DFT results

compound & space group & case & theory & remark & result \\
\hline
Zn$_{3}$Mg$_{2}$SSe$_{4}$ & R3m, rhombohedral & Bi at the Mg position (site 2 of 2), on 1 of 8 sublattice sites & r²SCAN+rVV10 & - & total spin moment per cell 1 μB; maximum local spin moment 0.313 μB \\
ZnHgCd$_{2}$S$_{4}$ & Pm, monoclinic & Cu at the Hg position, on 1 of 4 sublattice sites & PBEsol & doubtful & total spin moment per cell 0.400 μB; maximum local spin moment 0.117 μB \\
CrGa2AlO6 & R3 & Pt substituting for Cr, 1 in 4 & r2SCAN & - & total spin moment per cell 10 μB; maximum local spin moment 2.571 μB \\
LuYO$_{3}$ & R$\bar{3}$, rhombohedral & Ti at the Y position, on 1 of 6 sublattice sites & r²SCAN+D3(BJ) & - & total spin moment per cell 1 μB; maximum local spin moment 0.734 μB \\
SiO2 & I-42d & Sb substituting for Si, 1 in 16 & LDA & - & total spin moment per cell 1 μB; maximum local spin moment 0.187 μB \\
BGe$_{5}$N$_{8}$ & P1, triclinic & small pair separation & PBEsol & doubtful: the moment doesn't fit the electron count, so bands are partly filled on this k-mesh & total spin moment per cell 1.5 μB; maximum local spin moment 0.315 μB \\
VCaRbCl$_{6}$ & P312, trigonal & neutral Rb self-interstitial, 27-atom host supercell & HLE17 & - & total spin moment per cell 7.001 μB; maximum local spin moment 2.294 μB \\
ordered Mg$_{0.5}$Hg$_{0.5}$O & R$\bar{3}$m, rhombohedral & Ag at the Hg position, on 1 of 13 sublattice sites & BEEF-vdW & - & total spin moment per cell 0.999 μB; maximum local spin moment 0.191 μB \\
tetragonal TiPbO$_{3}$ & - & Ge at the O position (1-fold site), on 1 of 18 sublattice sites & r2SCAN & - & total spin moment per cell 2 μB; maximum local spin moment 0.493 μB \\
hcp Co & P63/mmc & Sb substituting for Co, 1 in 36 & r²SCAN+rVV10 & doubtful & total spin moment per cell 60.39 μB \\
CsBi2Br7 & P-1 & neutral Br interstitial, 40-atom cell & PBEsol & - & total spin moment per cell 1 μB; maximum local spin moment 0.421 μB \\
two-layer pseudowollastonite (CaSiO$_{3}$) & - & Sb at the Ca position (site 2 of 2), on 1 of 6 sublattice sites & N12 & - & total spin moment per cell 1 μB; maximum local spin moment 0.322 μB \\
hexagonal LiO & P63/mmc & Sc substituting for Li (site 1 of 2), 1 in 16 & TASK & - & total spin moment per cell 2 μB; maximum local spin moment 0.619 μB \\
Y$_{2}$CsF$_{7}$ & Cmmm, orthorhombic & neutral F vacancy defect (site 2 of 3), 40-atom host supercell & LDA & - & total spin moment per cell 1 μB; maximum local spin moment 0.526 μB \\
CsAlCl4 & Pnma & Te substituting for Cl (site 1 of 3), 1 in 32 & MS1 & - & total spin moment per cell 1.013 μB; maximum local spin moment 0.463 μB \\
PbB2ZrO6 & R-3 & Ga substituting for Pb, 1 in 7 & TM & - & total spin moment per cell 1 μB; maximum local spin moment 0.416 μB \\
alpha-SrSiO3 & C2/c & Na substituting for Sr (site 2 of 2), 1 in 6 & PBEsol & - & total spin moment per cell 1 μB; maximum local spin moment 0.088 μB \\
ordered Cd$_{0.5}$Zn$_{0.5}$O & Cm, monoclinic & Cu at the Cd position (site 2 of 2), 25% Cu substitution & LDA & doubtful & total spin moment per cell 0.000 μB; maximum local spin moment 0.000 μB \\
bixbyite Ga$_{2}$O$_{3}$ & - & neutral Ga vacancy defect (site 2 of 2), 40-atom host supercell & r2SCAN & - & total spin moment per cell 3 μB; maximum local spin moment 0.295 μB \\
CrLi$_{5}$Cl$_{8}$ & Cmmm, orthorhombic & neutral Cr-on-Li antisite (site 2 of 2), 28-atom host supercell & r2SCAN & - & total spin moment per cell 11 μB; maximum local spin moment 3.742 μB \\
CrBa$_{3}$O$_{5}$ & I4/mcm, tetragonal & neutral Ba vacancy defect (8-fold site), 36-atom host supercell & r2SCAN & - & total spin moment per cell 6 μB; maximum local spin moment 1.372 μB \\
W$_{4}$VO$_{12}$ & I4/mmm, tetragonal & neutral W vacancy defect, 34-atom host supercell & HISS & doubtful & total spin moment per cell 1.16 μB; maximum local spin moment 0.599 μB \\
MnPbNa$_{2}$Cl$_{6}$ & R3, rhombohedral & neutral Na vacancy defect (site 1 of 2), 30-atom host supercell & PBEsol & - & total spin moment per cell 14 μB; maximum local spin moment 4.402 μB \\
Ta$_{2}$O$_{5}$ & Cmmm, orthorhombic & Y at the Ta position, on 1 of 8 sublattice sites & AM05 & doubtful: the moment doesn't fit the electron count, so bands are partly filled on this k-mesh & total spin moment per cell 0.867 μB; maximum local spin moment 0.197 μB \\
Fe$_{2}$Cs$_{6}$O$_{5}$ & Cm, monoclinic & Rb at the Cs position (18-fold site), on 1 of 12 sublattice sites & TASK & - & total spin moment per cell 0.000 μB; maximum local spin moment 3.589 μB \\
Cr$_{3}$RhS$_{6}$ & R$\bar{3}$, rhombohedral & Sn at the Cr position (site 2 of 2), on 1 of 9 sublattice sites & HSE12s & - & total spin moment per cell 5 μB; maximum local spin moment 3.245 μB \\
AlKC$_{2}$O$_{6}$ & R$\bar{3}$, rhombohedral & neutral Al vacancy defect, 40-atom host supercell & N12 & - & total spin moment per cell 2.999 μB; maximum local spin moment 0.271 μB \\
Cu$_{2}$SrB$_{2}$O$_{6}$ & I4/mcm, tetragonal & Al at the B position, on 1 of 8 sublattice sites & N12 & not the ground state & total spin moment per cell 3.998 μB; maximum local spin moment 0.504 μB \\
Bi2O2S & C2/c & Pb substituting for Bi, 1 in 16 & BLYP & doubtful: the moment doesn't fit the electron count, so bands are partly filled on this k-mesh & total spin moment per cell 0.711 μB; maximum local spin moment 0.175 μB \\
Cd$_{3}$SeTe$_{2}$ & Cc, monoclinic & Sb at the Se position, on 1 of 6 sublattice sites & HSE06 & doubtful & total spin moment per cell 0.000 μB; maximum local spin moment 0.000 μB \\
Mg$_{2}$GeO$_{4}$ & Imma, orthorhombic & Ga at the Ge position, on 1 of 4 sublattice sites & PBEsol & doubtful: the moment doesn't fit the electron count, so bands are partly filled on this k-mesh & total spin moment per cell 0.516 μB; maximum local spin moment 0.141 μB \\
FeScRbCl$_{6}$ & P312, trigonal & neutral Rb self-interstitial, 27-atom host supercell & r2SCAN & - & total spin moment per cell 11 μB; maximum local spin moment 3.408 μB \\